Bi₂InSn₂Tl (space group No. 8); DFT (PBEsol) (remark: doubtful); density of states within about 0.4 eV of the Fermi level 0.482 states/eV per atom
C₈CrTa₄WZr₂ (space group No. 2), (001)-plane biaxial strain: -3%; OFR2; density of states within about 0.4 eV of the Fermi level 0.303 states/eV per atom; spin polarisation near the Fermi level -3.76 %; largest spin moment on one atom 2.131 μB
HfIr₂Sc (space group No. 131), [100] axis strained by +3.6%, remaining dimensions unchanged; hybrid DFT (HSE06) (remark: doubtful: the cells may differ in a second way, such as a distortion that only some of them made, so their differences needn't come from the stated change); density of states within about 0.4 eV of the Fermi level 0.520 states/eV per atom
Mo₂Se₈SnZr (space group No. 10), at p = 4 GPa; GFN1-xTB (tight binding); density of states within about 0.4 eV of the Fermi level 0.513 states/eV per atom
Al₂NbW₅ (space group No. 65); hybrid DFT (HSE06); density of states within about 0.4 eV of the Fermi level 0.475 states/eV per atom
LaNi₂O₄ (space group No. 88); rMS-RPBEl; density of states within about 0.4 eV of the Fermi level 0.414 states/eV per atom; spin polarisation near the Fermi level -49.03 %; largest spin moment on one atom 0.495 μB
Ir₂O₈RuW (space group No. 35), [100] axis strained uniaxially by +3%; DFT (LDA); density of states within about 0.4 eV of the Fermi level 0.496 states/eV per atom
Mn2Ti3GaS8 (space group R-3m), on the lattice of Mn2Cr3GaS8; DFT (r2SCAN); density of states within about 0.4 eV of the Fermi level 0.504 states/eV per atom; spin polarisation near the Fermi level 56.73 %; largest spin moment on one atom 4.214 μB
Te₃Y₈ (space group No. 12); DFT (r2SCAN); density of states within about 0.4 eV of the Fermi level 0.942 states/eV per atom
Bi₄CoP₄Rh₃ (space group No. 1); DFT (r2SCAN) (remark: doubtful: the average over energy may be far from the value at the Fermi level itself, and can even change the other way); density of states within about 0.4 eV of the Fermi level 0.222 states/eV per atom
C₆Si₂V₃W (space group No. 156), P3m1-ordered, unlike-pair fraction 17%; rMS-RPBEl (remark: doubtful: the average over energy may be far from the value at the Fermi level itself, and can even change the other way); density of states within about 0.4 eV of the Fermi level 0.466 states/eV per atom
LiPd₃Sr₃ (space group No. 63); HSE12s; density of states within about 0.4 eV of the Fermi level 0.363 states/eV per atom
AuIn₈Sc₂ (space group No. 123); r²SCAN+rVV10; density of states within about 0.4 eV of the Fermi level 0.402 states/eV per atom
Sc5TiZn6 (space group Immm); DFT (r2SCAN); density of states within about 0.4 eV of the Fermi level 0.674 states/eV per atom; spin polarisation near the Fermi level 0.41 %; shear modulus (Hill average) 46.41 GPa; Young's modulus (Hill average) 117.7 GPa; largest spin moment on one atom 1.206 μB; Poisson's ratio (Hill average) 0.268
TaMo3Se7Te (space group P3m1); r²SCAN+D3(BJ); density of states within about 0.4 eV of the Fermi level 0.222 states/eV per atom
Co8InGaAl6 (space group Fmmm); DFT (PBEsol); density of states within about 0.4 eV of the Fermi level 0.573 states/eV per atom
Al2B4SbAs5 (space group Cm); TASK; density of states within about 0.4 eV of the Fermi level 0.078 states/eV per atom
AgAl₈Ir₂Ni₂Pt₃ (space group No. 38); hybrid DFT (HSE06); density of states within about 0.4 eV of the Fermi level 0.231 states/eV per atom
Ba₄Co₄Ge₃Si (space group No. 107), (001)-plane biaxial strain: -0.5%; DFT (r2SCAN); density of states within about 0.4 eV of the Fermi level 0.677 states/eV per atom; energy relative to the unstrained cell 0.396 meV/atom; mean in-plane stress, positive in tension -0.485 GPa
Ag₃BaO₆Pb₂ (space group No. 12); DFT (PBEsol); density of states within about 0.4 eV of the Fermi level 0.305 states/eV per atom; shear modulus (Hill average) 32.42 GPa; Young's modulus (Hill average) 85.57 GPa; Poisson's ratio (Hill average) 0.320; longitudinal speed of sound in a polycrystal 3.785 km/s; transverse speed of sound in a polycrystal 1.949 km/s
In₅PRu₆ (space group No. 71), keeping the Ru₆Al₅P lattice; DFT (r2SCAN); density of states within about 0.4 eV of the Fermi level 0.549 states/eV per atom
CoPt₂ (space group No. 141), ↑↓↑↓ spin stacking of (110) planes; DFT (PBEsol); density of states within about 0.4 eV of the Fermi level 1.580 states/eV per atom; largest spin moment on one atom 1.696 μB; energy relative to the ferromagnetic start 193.6 meV per Co atom
Co₅MoNb₆ (space group No. 71); DFT (LDA); density of states within about 0.4 eV of the Fermi level 1.304 states/eV per atom; spin polarisation near the Fermi level -2.41 %; largest spin moment on one atom 1.022 μB
N₂TiZr (space group No. 5), (010)-plane biaxial strain: -4.5%; DFT (r2SCAN); density of states within about 0.4 eV of the Fermi level 0.358 states/eV per atom; energy relative to the unstrained cell 82.44 meV/atom; mean in-plane stress, positive in tension -28.98 GPa